DFT results

Calculations on a freestanding (110)-oriented monoclinic ZrO2 (P21/c) thin film with a thickness of 8 cation layers (zero adsorbate coverage) with PBEsol on r2SCAN+rVV10 geometries (remark: not checked against measurements) yield a surface energy (mean of both faces) of 1.4 J/m2, an energy relative to the bulk monoclinic (P21/c) phase of 412.7 meV per cation and a magnitude of the difference between its faces' vacuum levels of 0.00 eV.
Calculations on a free-standing (011) slab of polar orthorhombic (Pca21) HfO2 with 6 cation layers (polar axis [001], positive face: F⁻ added, negative face: O → F, 1 each per 37 Å²) with HSE06 on r2SCAN+rVV10 geometries (remark: not checked against measurements) yield a surface energy (mean of both faces, relative to the crystal and free HF and H2O at 0 K) of 0.9 J/m2, an energy relative to the bulk monoclinic (P21/c) phase and free HF and H2O at 0 K of 424.1 meV per cation, an energy of the crystal that it was cut from relative to the bulk monoclinic (P21/c) phase of 72.4 meV per cation, an energy change from the bare film (per pair of charges put on the faces, taking up HF and giving off H2O, negative if favorable) of -4.102 eV, a vacuum level at the polarization's positive face minus that at its negative face of 2.10 eV and a change in ionisation energy from the bare film (from the bulk band edge, mean of both faces) of 1.08 eV.
With PBEsol on r2SCAN+rVV10 geometries, we obtain for a free-standing (011) slab of polar orthorhombic (Pca21) Hf0.5Zr0.5O2 with 8 cation layers (P ∥ c, alt. Hf/Zr planes, F⁻ ads. on (+) face, H⁺ ads. on (−) face, 1 each per 37 Å²) (remark: not checked against measurements) a surface energy (mean of both faces, relative to the crystal and free HF at 0 K) of 1.0 J/m2, an energy relative to the bulk monoclinic (P21/c) phase and free HF at 0 K of 338.0 meV per cation and an energy of the crystal that it was cut from relative to the bulk monoclinic (P21/c) phase of 55.2 meV per cation.